Simulation summary

Formula	Symmetry	System	Method	Remark	⁹¹Zr isotropic hyperfine coupling constant [MHz]
monoclinic ZrO2	P21/c	F on O's site next to Nb on Zr's site, charge +1, spin 1/2, on the O site with 3 Zr at a mean 2.09 Å, about C1 symmetry, nucleus: Zr with 7 O at 2.05 to 2.31 Å, 3.5 Å from the atom with the most spin	PBEsol on HSE06 geometries	hardly checked against measurements for such a metal; the isotropic part is numerically unsure by about 3 MHz; the isotropic part lacks core polarization	-5.98